Computed values

Task: estimate the DFT (PBEsol) result for the (100) face of CsMnP (cesium manganese phosphide) [P4/nmm, No. 129] (7.6 Å slab).
Answer: E_vac − E_F 2.47 eV